r²SCAN ΔSCF gives a Mo atom (bonded to 1 H at 1.89 Å and 8 Mo at 2.62 to 3.19 Å; bonded to the added H; in the electrode's outer plane) at H on O's site (1.0 Å outside the electrode's outer plane) in a stack of amorphous Al2O3 between Mo(110) electrodes with 6.2 more O per nm² (remark: atoms' shifts narrowly missed their lab check; one small model of the interface; the stack has a lower, rebuilt form) a Mo 3d core-level shift (CLS) referenced to the same atom in the defect-free cell of -0.12 eV.
PBEsol ΔSCF on r²SCAN geometries predicts that the Re-C pair (ReMo–CS) in 2H-molybdenum disulfide (2H polytype, at the measured lattice, charge +1, atom: Mo with 1 C at 2.01 Å and 5 S at 2.41 to 2.44 Å, 2.0 Å from the defect) (remark: such values missed their lab check, which had only other elements) has a ΔBE(Mo 3d) vs. defect-free bulk of 0.28 eV.